First-principles data

- tetragonal Ca5Pd2Au (space group No. 140): r²SCAN DOS at E_F with SOC 0.56 per eV per atom